First-principles data

SnMoO4 (space group P213, #198), wavelength: 800 / crystal optics for second-harmonic generation (r2SCAN's bands, shifted to HSE06's gap) / birefringence at 800 nm: 0.000